## monoclinic HfO2, pair made of a N substitutional on O and a S substitutional on O
DFT-r2SCAN results
remark: a level of N_O–S_O may be missing
binding energy (positive if they attract) (N_O(-1) + S_O(+2) → N_O–S_O(+1)): 1.89 eV
binding energy (positive if they attract) (N_O(-1) + S_O(0) → N_O–S_O(-1)): 0.12 eV